Calculated properties

wurtzite CdS (P63mc) with In on 1.39% of the Cd sites (2.8×10²⁰ cm⁻³), periodic array of neutral dopants, at the undoped r2SCAN+rVV10 lattice, no spin-orbit coupling by r²SCAN (remark: not checked against measurements) -> electron Fermi energy (EF − Ec) from the unperturbed host band structure at the same carrier concentration 0.679 eV, DOS at the Fermi level in the rigid-band approximation (undoped host, same electron density) 8.2e+20 per eV per cm³
cubic ZnS (F-43m) with a 3.12% Cl fraction on the S sublattice (8.0×10²⁰ cm⁻³), neutral dopants in a periodic supercell, undoped r2SCAN lattice parameters, without SOC by LAK on r2SCAN geometries (remark: not checked against measurements; the sampled k-points may miss some valleys) -> Fermi level relative to the conduction band minimum of the undoped host at the same electron concentration with a jellium background 0.922 eV
wurtzite CdS (P6₃mc) containing 1.2×10²¹ cm⁻³ of Ga on the Cd site (6.25% substitution), without spin-orbit coupling, r2SCAN+rVV10 cell size and shape kept as before doping, periodically spaced neutral dopants by LAK on r2SCAN geometries (remark: not checked against measurements; the Fermi level is uncertain) -> Fermi energy measured from the bottom of the conduction band 1.235 eV
Ta-substituted InGaZnO4 (R3m, 11.1% of the Zn sublattice, 1.4×10²¹ cm⁻³), crystalline, Ga and Zn in distinct layers, ordered neutral dopants, lattice constants fixed at pristine r2SCAN values, dopant site symmetry m, SOC neglected by HSE06 on r2SCAN geometries (remark: not checked against measurements; another form is close in energy, and other methods may prefer it) -> electron Fermi energy (EF − Ec) from the unperturbed host band structure at the same carrier concentration 1.896 eV, DOS at the Fermi level in the rigid-band approximation (undoped host, same electron density) 3e+21 per eV per cm³
β-Ga2O3 (C2/m) with Re on 4.17% of the Ga sites (1.6×10²¹ cm⁻³), periodic array of neutral dopants, site beside 6 O, at the undoped r2SCAN lattice, site symmetry m, no spin-orbit coupling by r²SCAN (remark: not checked against measurements; dopant states pin the Fermi level, so the carrier count is an estimate) -> electron Fermi energy (EF − Ec) from the unperturbed host band structure at the same carrier concentration 0.598 eV, DOS at the Fermi level in the rigid-band approximation (undoped host, same electron density) 1e+21 per eV per cm³
F-43m AlP containing 3.8×10²⁰ cm⁻³ of Te_P defects (1.56% of P sites), neutral dopants in a periodic supercell, undoped r2SCAN lattice parameters, without SOC by HSE06 on r2SCAN geometries (remark: not checked against measurements) -> electron Fermi energy (EF − Ec) from the unperturbed host band structure at the same carrier concentration 0.241 eV, DOS at the Fermi level in the rigid-band approximation (undoped host, same electron density) 2.6e+21 per eV per cm³
anatase TiO2:Cl (I41/amd) with Cl_O on 3.12% of O sites, 1.8×10²¹ cm⁻³, periodic neutral dopants, r2SCAN lattice of the undoped material, dopant site symmetry m, SOC not included by HSE06 on r2SCAN geometries (remark: not checked against measurements; the Fermi level is uncertain) -> Fermi energy measured from the bottom of the conduction band 0.516 eV
Zn2SnO4 (P4122) doped with 3.1×10^21 cm^-3 Al on Zn sites (12.5% substitution), neutral dopants periodically arranged on sites with 6-fold oxygen coordination, undoped lattice constants from r2SCAN, SOC omitted by TASK on r2SCAN geometries (remark: not checked against measurements) -> Fermi energy measured from the bottom of the conduction band 1.742 eV
GaP (F-43m) with Si on 3.12% of the Ga sites (7.7×10²⁰ cm⁻³), periodic array of neutral dopants, at the undoped r2SCAN lattice, no spin-orbit coupling by HSE06 on r2SCAN geometries (remark: not checked against measurements; the sampled k-points may miss some valleys) -> Fermi energy measured from the bottom of the conduction band 0.224 eV
Br-substituted InGaZnO4 (R3m, 6.25% of the O sublattice, 3.1×10²¹ cm⁻³), Ga and Zn in different layers, q = 0 dopant with periodic images, nearest neighbors 1 Ga and 3 Zn, r2SCAN lattice of the undoped host, site point group 3m, no SOC by r²SCAN (remark: not checked against measurements; the structure may be peculiar to so small a cell) -> electron Fermi energy (EF − Ec) from the unperturbed host band structure at the same carrier concentration 1.979 eV, DOS at the Fermi level in the rigid-band approximation (undoped host, same electron density) 3.4e+21 per eV per cm³
F-43m CdTe containing 4.5×10²⁰ cm⁻³ of Br_Te defects (3.12% of Te sites), without spin-orbit coupling, r2SCAN+rVV10 cell size and shape kept as before doping, periodically spaced neutral dopants by HSE06 on r2SCAN geometries (remark: not checked against measurements) -> electron Fermi energy (EF − Ec) from the unperturbed host band structure at the same carrier concentration 1.035 eV, DOS at the Fermi level in the rigid-band approximation (undoped host, same electron density) 1.6e+21 per eV per cm³
cubic ZnS (F-43m) with Br on 3.12% of the S sites (8.0×10²⁰ cm⁻³), periodic array of neutral dopants, at the undoped r2SCAN lattice, no spin-orbit coupling by r²SCAN (remark: not checked against measurements) -> electron Fermi energy (EF − Ec) from the unperturbed host band structure at the same carrier concentration 1.010 eV, DOS at the Fermi level in the rigid-band approximation (undoped host, same electron density) 2.2e+21 per eV per cm³
wurtzite CdS (P63mc) with I on 2.78% of the S sites (5.5×10²⁰ cm⁻³), periodic array of neutral dopants, at the undoped r2SCAN+rVV10 lattice, no spin-orbit coupling by LAK on r2SCAN geometries (remark: not checked against measurements) -> Fermi energy measured from the bottom of the conduction band 0.881 eV
α-Ga2O3:H (R-3c) with H_O on 2.08% of O sites, 1.3×10²¹ cm⁻³, neutral dopants in a periodic supercell, undoped r2SCAN lattice parameters, without SOC by HSE06 on r2SCAN geometries (remark: not checked against measurements) -> electron Fermi energy (EF − Ec) from the unperturbed host band structure at the same carrier concentration 1.294 eV, DOS at the Fermi level in the rigid-band approximation (undoped host, same electron density) 1.9e+21 per eV per cm³
heavily Se-doped GaAlAs2 (P-4m2) with 3.12% substitution on the As sublattice (6.8×10²⁰ cm⁻³), ordered alloy, periodically repeated neutral dopants, lattice constants fixed at the undoped r2SCAN values, no SOC by r²SCAN (remark: not checked against measurements) -> electron Fermi energy (EF − Ec) from the unperturbed host band structure at the same carrier concentration 0.440 eV, DOS at the Fermi level in the rigid-band approximation (undoped host, same electron density) 5e+21 per eV per cm³
Zn2SnO4 (P4122) doped with 1.5×10^21 cm^-3 Ce on Zn sites (6.25% substitution), charge-neutral periodic doping, site bonded to 4 oxygen atoms, cell fixed to the undoped r2SCAN lattice, dopant site symmetry 2, no spin-orbit interaction by HSE06 on r2SCAN geometries (remark: not checked against measurements) -> Fermi level relative to the conduction band minimum of the undoped host at the same electron concentration with a jellium background 1.439 eV
Si-doped InGaZnO4 (R3m, 4% of Ga sites, 4.9×10²⁰ cm⁻³), non-SOC calculation, crystal with distinct Ga and Zn layers, ordered array of charge-neutral dopants, undoped lattice constants from r2SCAN by LAK on r2SCAN geometries (remark: not checked against measurements) -> Fermi level relative to the conduction band minimum of the undoped host at the same electron concentration with a jellium background 0.763 eV
wurtzite CdS (P6₃mc) containing 1.2×10²¹ cm⁻³ of Br on the S site (6.25% substitution), without spin-orbit coupling, r2SCAN+rVV10 cell size and shape kept as before doping, periodically spaced neutral dopants by HSE06 on r2SCAN geometries (remark: not checked against measurements) -> Fermi energy measured from the bottom of the conduction band 1.393 eV
heavily tin-doped InAlP2 (P-4m2) with 12.5% indium-site substitution (1.4×10²¹ cm⁻³), ordered alloy, periodically repeated neutral dopants, lattice constants fixed at the undoped r2SCAN values, no SOC by r²SCAN (remark: not checked against measurements; the sampled k-points may miss some valleys) -> Fermi level relative to the conduction band minimum of the undoped host at the same electron concentration with a jellium background 0.383 eV
I-substituted 2H-WS2 (P63/mmc, 6.25% of the S sublattice, 2.3×10²¹ dopants/cm³), bulk layered host at its undoped r2SCAN+rVV10 lattice constants, regularly spaced neutral dopants, without spin-orbit effects by TASK on r2SCAN+rVV10 geometries (remark: not checked against measurements) -> electron Fermi energy (EF − Ec) from the unperturbed host band structure at the same carrier concentration 0.218 eV, DOS at the Fermi level in the rigid-band approximation (undoped host, same electron density) 1.6e+22 per eV per cm³
F-43m GaSb containing 5.5×10²⁰ cm⁻³ of Te_Sb defects (3.12% of Sb sites), without spin-orbit coupling, r2SCAN+rVV10 cell size and shape kept as before doping, periodically spaced neutral dopants by LAK on r2SCAN geometries (remark: not checked against measurements; the sampled k-points may miss some valleys) -> Fermi level relative to the conduction band minimum of the undoped host at the same electron concentration with a jellium background 0.462 eV
Zn2SnO4 (P4122) with Ta on 6.25% of the Sn sites (7.7×10²⁰ cm⁻³), periodic array of neutral dopants, at the undoped r2SCAN lattice, no spin-orbit coupling by LAK on r2SCAN geometries (remark: not checked against measurements) -> Fermi energy measured from the bottom of the conduction band 0.920 eV
P63mc phase of InN incorporating 2.0×10²¹ Se atoms per cm³ in place of 6.25% of its N atoms, neutral dopants in a periodic supercell, undoped r2SCAN lattice parameters, without SOC by HSE06 on r2SCAN geometries (remark: not checked against measurements) -> Fermi level relative to the conduction band minimum of the undoped host at the same electron concentration with a jellium background 2.175 eV
AlN (P63mc) with O on 2.78% of the N sites (1.3×10²¹ cm⁻³), periodic array of neutral dopants, at the undoped r2SCAN lattice, no spin-orbit coupling by LAK on r2SCAN geometries (remark: not checked against measurements; the sampled k-points may miss some valleys) -> Fermi level relative to the conduction band minimum of the undoped host at the same electron concentration with a jellium background 0.851 eV
Zn2SnO4 (P4122) doped with 3.1×10^21 cm^-3 Mo on Zn sites (12.5% substitution), neutral dopants periodically arranged on sites with 6-fold oxygen coordination, undoped lattice constants from r2SCAN, SOC omitted by LAK on r2SCAN geometries (remark: not checked against measurements) -> electron Fermi energy (EF − Ec) from the unperturbed host band structure at the same carrier concentration 1.902 eV, DOS at the Fermi level in the rigid-band approximation (undoped host, same electron density) 3.5e+21 per eV per cm³
fluorine-doped anatase TiO2 (I41/amd), 0.781% O-site substitution, 4.6×10²⁰ cm⁻³, neutral dopants in a periodic supercell, undoped r2SCAN lattice parameters, without SOC by LAK on r2SCAN geometries (remark: not checked against measurements) -> Fermi level relative to the conduction band minimum of the undoped host at the same electron concentration with a jellium background 0.206 eV
F-43m InSb containing 9.0×10²⁰ cm⁻³ of Sn_In defects (6.25% of In sites), without spin-orbit coupling, r2SCAN+rVV10 cell size and shape kept as before doping, periodically spaced neutral dopants by TASK on r2SCAN geometries (remark: not checked against measurements; the sampled k-points may miss some valleys) -> Fermi energy measured from the bottom of the conduction band 1.033 eV
germanium-doped Zn2SnO4 (P4122) (Ge on 3.12% of Zn sites, 7.7 × 10²⁰ Ge atoms per cm³), charge-neutral periodic doping, site bonded to 6 oxygen atoms, cell fixed to the undoped r2SCAN lattice, dopant site symmetry 2, no spin-orbit interaction by LAK on r2SCAN geometries (remark: not checked against measurements; another form is close in energy, and other methods may prefer it) -> Fermi level relative to the conduction band minimum of the undoped host at the same electron concentration with a jellium background 1.366 eV
F-43m BAs containing 5.7×10²⁰ cm⁻³ of Sn_B defects (1.56% of B sites), neutral dopants in a periodic supercell, undoped r2SCAN lattice parameters, without SOC by HSE06 on r2SCAN geometries (remark: not checked against measurements) -> Fermi level relative to the conduction band minimum of the undoped host at the same electron concentration with a jellium background 0.206 eV
cubic BN (F-43m) with Se on 6.25% of the N sites (5.3×10²¹ cm⁻³), periodic array of neutral dopants, at the undoped r2SCAN lattice, no spin-orbit coupling by r²SCAN (remark: not checked against measurements) -> Fermi level relative to the conduction band minimum of the undoped host at the same electron concentration with a jellium background 1.132 eV
F-43m phase of BAs with Se-for-As substitution at 6.25% of the As positions (doping level 2.3×10²¹ cm⁻³), neutral dopants in a periodic supercell, undoped r2SCAN lattice parameters, without SOC by HSE06 on r2SCAN geometries (remark: not checked against measurements) -> electron Fermi energy (EF − Ec) from the unperturbed host band structure at the same carrier concentration 0.450 eV, DOS at the Fermi level in the rigid-band approximation (undoped host, same electron density) 9.2e+21 per eV per cm³
monoclinic Ga2O3 (β phase, C2/m) with a substitutional P density of 6.3×10²⁰/cm³ (1.67% of the Ga lattice sites), periodic supercell, dopant charge state q = 0, site next to 4 O, undoped r2SCAN cell parameters, site point group m, SOC not included by r²SCAN (remark: not checked against measurements) -> Fermi energy measured from the bottom of the conduction band 1.204 eV